{"formula": "Ti5In2Sn", "sg": "I4/mmm, no. 139", "case": "(100) slab, 6.2 Å film", "xc": "HISS", "work function [eV]": 4.32}
{"formula": "Ba3Ga2Ge2", "sg": "Immm, no. 71", "case": "(010) slab, 12.4 Å film", "xc": "WC", "work function [eV]": 2.05}
{"formula": "TiPdZnAl", "sg": "F-43m", "case": "(110) surface, 6.5 Å film", "xc": "r2SCAN meta-GGA", "work function [eV]": 4.47}
{"formula": "IrAlO4", "sg": "Cmmm, no. 65", "case": "(100) slab, 6.2 Å film", "xc": "r2SCAN meta-GGA", "work function [eV]": 7.31}
{"formula": "MgPtNiAl", "sg": "F-43m, no. 216", "case": "(110) slab, 17.0 Å film", "xc": "r2SCAN+rVV10", "work function [eV]": 4.48}
{"formula": "Ti2W3", "sg": "R-3m", "case": "(0001) surface, 9.1 Å film", "xc": "TM", "work function [eV]": 3.58}
{"formula": "PdV2Te6", "sg": "C2/m", "case": "sheet, 2 layers", "xc": "DFT-LDA", "work function [eV]": 4.92}
{"formula": "Co7Pt3", "sg": "C2/m, no. 12", "case": "(100) slab, 12.8 Å film", "xc": "DFT (PBEsol)", "work function [eV]": 4.79}
{"formula": "BaPd4B", "sg": "Pnma", "case": "(001) surface, 6.0 Å film", "xc": "DFT (PBEsol)", "work function [eV]": 3.01}
{"formula": "Cr2Mn", "case": "slab model of the (0001) surface, about 12 Å thick ({111} on the underlying cubic axes)", "xc": "HSE06 hybrid DFT", "work function [eV]": 4.13}
{"formula": "MnP-type NiSi", "sg": "Pnma", "case": "(001) surface, 13.8 Å film", "xc": "DFT-LDA", "work function [eV]": 4.54, "measured": "NiSi (Pnma): work function 4.82 eV"}
{"formula": "YPt2Ga", "case": "slab model of the (10-10) surface, about 11 Å thick (on the ordered crystal's own axes), with Au for the outermost Pt", "xc": "HSE06 hybrid DFT", "work function [eV]": 3.64}
{"formula": "V2Ru", "case": "slab model of the (0001) surface, about 13 Å thick ({111} on the underlying cubic axes)", "xc": "HSE06 hybrid DFT", "work function [eV]": 3.99}
{"formula": "AuSn4", "sg": "I41/a", "case": "(110) surface, 6.6 Å film", "xc": "DFT-LDA", "work function [eV]": 4.30}
{"formula": "Fe8Si", "sg": "I4/mmm, no. 139", "case": "(101) slab, 12.5 Å film", "xc": "r2SCAN meta-GGA", "remark": "doubtful: this method may have relaxed the cell to another structure than the given one", "work function [eV]": 4.04}
{"formula": "ZrNb2N", "sg": "P4/nmm, no. 129", "case": "(100) slab, 6.6 Å film", "xc": "MS0", "work function [eV]": 3.41}
{"formula": "TaSn2", "sg": "I4/mcm, no. 140", "case": "(101) slab, 8.6 Å film", "xc": "optB88-vdW", "work function [eV]": 4.53}
{"formula": "ZrTi2C3", "sg": "I4/mmm, no. 139", "case": "(110) slab, 6.7 Å film", "xc": "r2SCAN meta-GGA", "work function [eV]": 4.04}
{"formula": "Ir3Sn4", "sg": "R-3m", "case": "(10-11) surface, 7.1 Å film", "xc": "DFT (PBEsol)", "work function [eV]": 4.39}
{"formula": "LaAu2", "case": "slab model of the (110) surface, about 8 Å thick, with Pt for the outermost Au", "xc": "DFT (PBEsol)", "work function [eV]": 3.60}
{"formula": "Ba3LaO4", "sg": "I4/mmm, no. 139", "case": "(100) slab, 10.7 Å film", "xc": "r2SCAN meta-GGA", "work function [eV]": 2.58}
{"formula": "PdAuIn2", "sg": "P-3m1", "case": "(10-10) surface, 10.9 Å film", "xc": "DFT (PBEsol)", "work function [eV]": 3.98}
{"formula": "Ni2AgIn2", "sg": "P3m1, no. 156", "case": "(11-20) slab, 6.4 Å film", "xc": "r2SCAN meta-GGA", "work function [eV]": 4.47}
{"formula": "Fe4Pt3Pd2", "sg": "C2/m, no. 12", "case": "(100) slab, 8.0 Å film", "xc": "HSE06 hybrid DFT", "work function [eV]": 4.44}
{"formula": "Sc2RuZn2", "sg": "I4/mmm, no. 139", "case": "(101) slab, 12.6 Å film", "xc": "r2SCAN meta-GGA", "work function [eV]": 3.08}
{"formula": "MgPt2Si2", "sg": "C2/m, no. 12", "case": "(010) slab, 10.3 Å film", "xc": "r2SCAN meta-GGA", "work function [eV]": 4.35}
{"formula": "Sr2PdGe2", "sg": "C2/m", "case": "(010) surface, 6.6 Å film", "xc": "DFT (PBEsol)", "work function [eV]": 3.36}
{"formula": "Zr3Co2PdAl3", "sg": "P-62m, no. 189", "case": "(10-10) slab, 12.0 Å film", "xc": "HSE06 hybrid DFT", "work function [eV]": 3.83}
{"formula": "NbPtSi", "sg": "Pnma, no. 62", "case": "(010) slab, 5.7 Å film", "xc": "r2SCAN+SOC", "work function [eV]": 4.61}
{"formula": "Cs4PtO4", "case": "(010) film, about 13 Å thick (on the ordered crystal's own axes), with Se for the outermost O", "xc": "TM", "work function [eV]": 3.76}
{"formula": "Ba2SrCa", "sg": "P4mm", "case": "(110) surface, 13.5 Å film", "xc": "r2SCAN+D3(BJ)-ATM+SOC", "work function [eV]": 2.54}
{"formula": "BaPdSi", "sg": "P213, no. 198", "case": "(001) slab, 10.0 Å film", "xc": "r2SCAN meta-GGA", "work function [eV]": 2.92}